Calculated properties

Compound & Symmetry & Theory & Remark & Result \\
\hline
Se$_{2}$W & P-6m2 & HSE06 + spin-orbit coupling & - & intrinsic Seebeck coefficient at 600 K -132 μV/K \\
AgBaLaS$_{2}$Te & Cmcm & HSE06 + spin-orbit coupling & - & intrinsic Seebeck coefficient at 900 K 24 μV/K \\
Ca4TiN4 & P-1 & r2SCAN + spin-orbit coupling & - & thermopower S (undoped, best-conducting direction, 900 K) -813 μV/K; intrinsic thermopower along the second most conductive direction at 900 K -890 μV/K; S (undoped, third-best conducting axis, 900 K) -764 μV/K \\
Ag3SbSe4 & I-42m & HSE06 + spin-orbit coupling & - & thermopower S (undoped, a direction, 300 K) -589 μV/K; thermopower S (undoped, a direction, 600 K) -277 μV/K; thermopower S (undoped, a direction, 900 K) -174 μV/K; intrinsic c-axis thermopower at 300 K -572 μV/K; intrinsic c-axis thermopower at 600 K -270 μV/K; intrinsic c-axis thermopower at 900 K -165 μV/K \\
As$_{3}$Ba$_{2}$Cd$_{2}$ & C2/m & r2SCAN + spin-orbit coupling & The undoped crystal's own electrons and holes change the coefficient by 10 μV/K or more up to 10¹⁹ per cm³ at 600 K and up to 10¹⁹ at 900 K, and the second set's often at heavier doping and lower temperature too. Those values hang on the gap, and on giving electrons and holes the same relaxation time. r2SCAN usually makes a gap too narrow. HSE06 gives these bands a gap of 0.65 eV & thermopower S (undoped, best-conducting direction, 300 K) 77 μV/K; thermopower S (undoped, best-conducting direction, 600 K) 50 μV/K; intrinsic thermopower along the second most conductive direction at 300 K -322 μV/K; intrinsic thermopower along the second most conductive direction at 600 K -163 μV/K \\
AlB$_{2}$Mg$_{2}$Rh$_{5}$ & P4/mbm & r2SCAN + spin-orbit coupling & The undoped crystal's own electrons and holes change the coefficient by 10 μV/K or more up to 10²¹ per cm³ at 300 K, up to 10²¹ at 600 K and up to 10²¹ at 900 K, and the second set's often at heavier doping and lower temperature too. Those values hang on the overlap, and on giving electrons and holes the same relaxation time. r2SCAN can close a real gap & intrinsic Seebeck coefficient at 300 K 8 μV/K \\
MoSeS & P-3m1 & HSE06 + spin-orbit coupling & - & thermopower S (undoped, a direction, 600 K) -118 μV/K; intrinsic c-axis thermopower at 600 K -773 μV/K \\
Sb$_{2}$SeTe$_{2}$ & R3m & HSE06 + spin-orbit coupling & - & intrinsic Seebeck coefficient at 600 K 16 μV/K; intrinsic Seebeck coefficient at 900 K 11 μV/K \\
AgBaLaS$_{2}$Se & Cmcm & r2SCAN + spin-orbit coupling & - & thermopower S (undoped, a direction, 900 K) -521 μV/K; intrinsic S$_{bb}$(900 K) -554 μV/K \\
AsIrS$_{4}$ & C2/m & r2SCAN + spin-orbit coupling & The undoped crystal's own electrons and holes change the coefficient by 10 μV/K or more up to 10¹⁹ per cm³ at 600 K and up to 10²⁰ at 900 K, and the second set's often at heavier doping and lower temperature too. Those values, of which some even have their sign reversed, hang on the gap, and on giving electrons and holes the same relaxation time. r2SCAN usually makes a gap too narrow. HSE06 gives these bands a gap of 0.91 eV & S (undoped, third-best conducting axis, 300 K) -23 μV/K; S (undoped, third-best conducting axis, 600 K) 19 μV/K \\
Cu$_{3}$In$_{4}$N$_{5}$Sr$_{8}$ & Immm & r2SCAN + spin-orbit coupling & The undoped crystal's own electrons and holes change the coefficient by 10 μV/K or more up to 10²⁰ per cm³ at 300 K, up to 10²¹ at 600 K and up to 10²¹ at 900 K, and the second set's often at heavier doping and lower temperature too. Those values, of which some even have their sign reversed, hang on the overlap, and on giving electrons and holes the same relaxation time. r2SCAN can close a real gap & thermopower S (undoped, a direction, 300 K) -13 μV/K; thermopower S (undoped, a direction, 600 K) -5 μV/K; thermopower S (undoped, a direction, 900 K) 7 μV/K; intrinsic S$_{bb}$(900 K) 20 μV/K \\
ordered W$_{0.5}$Mo$_{0.5}$S$_{2}$ & P-3m1 & r2SCAN + spin-orbit coupling & The undoped crystal's own electrons and holes change the coefficient by 10 μV/K or more up to 10¹⁸ per cm³ at 900 K, and the second set's often at heavier doping and lower temperature too. Those values hang on the gap, and on giving electrons and holes the same relaxation time. r2SCAN usually makes a gap too narrow. HSE06 gives these bands a gap of 1.33 eV & intrinsic c-axis thermopower at 600 K 54 μV/K; intrinsic c-axis thermopower at 900 K 195 μV/K \\
Cu$_{2}$S$_{4}$SnZn & P-42c & HSE06 + spin-orbit coupling & - & intrinsic Seebeck coefficient at 600 K -606 μV/K \\
Cu$_{2}$SSeTeZr & C2/m & HSE06 + spin-orbit coupling & - & S (undoped, third-best conducting axis, 300 K) -750 μV/K \\
Sr2Zn2Sb2O & P63/mmc & HSE06 + spin-orbit coupling & - & intrinsic c-axis thermopower at 600 K -408 μV/K \\
CdO & P3m1 & HSE06 + spin-orbit coupling & - & thermopower S (undoped, a direction, 600 K) -707 μV/K; thermopower S (undoped, a direction, 900 K) -466 μV/K; intrinsic c-axis thermopower at 600 K -835 μV/K; intrinsic c-axis thermopower at 900 K -555 μV/K \\
ordered Ba$_{0.5}$Ca$_{0.5}$Te$_{2}$ & P4/nbm & r2SCAN + spin-orbit coupling & The undoped crystal's own electrons and holes change the coefficient by 10 μV/K or more up to 10¹⁹ per cm³ at 600 K and up to 10¹⁹ at 900 K, and the second set's often at heavier doping and lower temperature too. Those values, of which some even have their sign reversed, hang on the gap, and on giving electrons and holes the same relaxation time. r2SCAN usually makes a gap too narrow. HSE06 gives these bands a gap of 0.80 eV & thermopower S (undoped, a direction, 300 K) 17 μV/K \\
BaSrBi2O6 & P21 & r2SCAN + spin-orbit coupling & The undoped crystal's own electrons and holes change the coefficient by 10 μV/K or more up to 10¹⁸ per cm³ at 600 K and up to 10¹⁹ at 900 K, and the second set's often at heavier doping and lower temperature too. Those values, of which some even have their sign reversed, hang on the gap, and on giving electrons and holes the same relaxation time. r2SCAN usually makes a gap too narrow. HSE06 gives these bands a gap of 1.01 eV & intrinsic Seebeck coefficient at 300 K -374 μV/K \\
GeNb$_{2}$O$_{6}$ & C2/c & r2SCAN + spin-orbit coupling & - & intrinsic Seebeck coefficient at 900 K 145 μV/K \\
Ba3SrBi2O9 & P-3m1 & HSE06 + spin-orbit coupling & - & thermopower S (undoped, a direction, 900 K) -674 μV/K; intrinsic c-axis thermopower at 900 K -662 μV/K \\
hexagonal GaTe & P6$_{3}$/mmc & r2SCAN + spin-orbit coupling & The undoped crystal's own electrons and holes change the coefficient by 10 μV/K or more up to 10¹⁸ per cm³ at 600 K and up to 10¹⁹ at 900 K, and the second set's often at heavier doping and lower temperature too. Those values hang on the gap, and on giving electrons and holes the same relaxation time. r2SCAN usually makes a gap too narrow. HSE06 gives these bands a gap of 0.78 eV & intrinsic Seebeck coefficient at 900 K -62 μV/K \\
Au$_{3}$Rb$_{2}$Tl & Pmma & HSE06 + spin-orbit coupling & - & thermopower S (undoped, a direction, 300 K) 9 μV/K \\
AgLaSnTe$_{3}$ & P2$_{1}$/m & HSE06 + spin-orbit coupling & - & S (undoped, third-best conducting axis, 900 K) -36 μV/K \\
Ag$_{4}$Se$_{4}$Ti & I-42m & HSE06 + spin-orbit coupling & - & intrinsic Seebeck coefficient at 900 K 378 μV/K \\